1. InGaZnO₄ (space group R3m) with 6.25% Nb substitution on the In sublattice (7.7×10²⁰ cm⁻³), Ga and Zn on distinct layers, neutral supercell dopants, host r2SCAN lattice constants, 3m site symmetry, SOC neglected: TASK on r2SCAN geometries (remark: not checked against measurements; another form is close in energy, and other methods may prefer it; dopant states pin the Fermi level, so the carrier count is an estimate) Nb contribution to the conduction band minimum 17 %, conduction band edge spin splitting (minority minus majority) -0.075 eV
2. MeCpPtMe3 + clean Ru(0001) adsorption system, molecular adsorption, coverage 0.99 nm⁻²: r2SCAN+rVV10 (remark: this method missed its lab check; partly dissociated, with a bond stretched by over 18%; at best metastable, as a reacted form is lower in r2SCAN+rVV10) adsorption energy E_ads (negative = exothermic) -2.68 eV
3. α-Al₂O₃(0001) (initially bare) at a coverage of 7.3 HF/nm², removal of one surface atom as H2O(g), in-plane supercell area: 1.37 nm2: RPBE//r2SCAN+rVV10 (remark: not checked against measurements; a rebuilt layer, which a real surface needn't reach; an upper bound) energy cost of removal at the easiest site found, with any ligands abstracted from the surface 1.35 eV
4. MgO (magnesia), N_O–Li_Mg complex, charge -1, spin 1/2, about C4v symmetry, nucleus: O with 6 Mg at 2.07 to 2.13 Å, 3.01 Å from the atom with the most spin, mean of 4 alike: r2SCAN on HSE06 geometries ¹⁷O NQCC 0.36 MHz, spin density integrated over the atom's Voronoi cell -0.002 electrons
5. aqueous cleavage of the Si-N bond of the silicon-rich nitride cluster model Si(SiH₃)₂(NH₂)-NHSiH₃ by OH⁻, extra explicit waters: 3, etchant: 1 M, mechanism: associative: ωB97M-V/SMD//B3LYP-D4 (remark: this method missed its lab check; the change with temperature is unreliable; ωB97M-V's Si-N barriers are far below those from measured etch rates) activation free energy at 80 °C (largest rise from the reactants or any earlier minimum) 65.5 kJ mol⁻¹, log10(k_Eyring/s⁻¹) per bond at 80 °C with 1 mol/L etchant 3.2
6. amorphous indium zinc oxide with an atomic In:Zn ratio of 2:1, In atom (with a share of the trapped electrons; neighbours O at 2.10, 2.15 and 2.17 Å; nearest metal In at 2.78 Å; 1.88 Å from the defect) at an O vacancy holding one H (charge -1; as H on metal; the missing O was bonded to 3 In; nearest metals In at 1.7 Å, In at 1.9 Å, In at 2.2 Å, In at 3.3 Å and In at 3.7 Å): r2SCAN meta-GGA (remark: a learned potential made the glass; it may ionize in a larger cell; metals trap two of the electrons, and in HSE06 such forms are almost never as stable as charge +1) n_s(defect) − n_s(no defect) within the same atom's sphere 0.13
7. the aqueous cleavage of the Si-N bond of Si(OSiH3)(NH2)2-NHSiH3 (a cluster model of silicon oxynitride) by water (helped by H3PO4), 3 further explicit waters, etchant at 1 mol/L, associative path: PBE0-D3(BJ)/SMD//B3LYP-D4 (remark: this method missed its lab check; no saddle was found, so a constrained structure stands in for it) first transition-state free energy referenced to the reactants at infinite separation (silicon–oxygen bond formation, 25 °C) 6.1 kJ mol⁻¹
8. activated complex of the gas-phase reaction in which Si₂Cl₆ silylates YCl₃ to yield Y(SiCl₃)Cl₂ and SiCl₄, reaction path with spin multiplicity 1: ωB97X-D3(BJ) breaking Y–Cl bond length 2.94 Å, MBO of the breaking Y–Cl bond 0.24, breaking-bond distance r(Si–Si) 2.90 Å, Si-Si Mayer bond order (breaking bond) 0.37, length of the forming Y–Si bond 2.91 Å, Mayer bond order between the bond-forming Y and Si atoms 0.35